DFT results

We ran r2SCAN on Hg7SeSTe5 in Cm, #8 and found that its mean bond length at the S site for 4-fold coordination is 2.622 Å and its mean bond length at the Se site for 4-fold coordination is 2.713 Å.
When Li2GeSe2S in Cc, #9 is calculated with PBE, the mean bond length at the S site for 4-fold coordination is 2.466 Å and the mean bond length at the Se site for 4-fold coordination is 2.491 Å.
When Li2H2SO5 in P21 is calculated with PBEsol, the mean bond length at the S site for 4-fold coordination is 1.486 Å.
When HgZnS2O8 in Pm, #6 is calculated with PBEsol, the mean bond length at the S site for 4-fold coordination is 1.493 Å.